Li2SiS3 (Cc, #9) / HSE06 / calculated lowest direct bandgap: 4.27 eV
EuB2S4 (P21/c) / r2SCAN / bulk modulus: 52 GPa